DFT results

crystal; case; method; remark; mean F–Sr bond ICOHP for added F coordinated by 2 Sr and 2 Ti atoms [eV]; average F–Sr bond order (ICOBI) for added F coordinated to 2 Sr and 2 Ti; F–Ti ICOHP averaged over added F coordinated to 2 Sr and 2 Ti [eV]; mean F–Ti ICOBI bond order of added F atoms bonded to 2 Sr and 2 Ti
bare tetragonal SrTiO3(001), TiO2-ended, after 2.5 O per nm² were each replaced by 2 F; surface unit cell of 1.21 nm²; r2SCAN+rVV10; from a provisional projection; -0.60; 0.06; -2.09; 0.23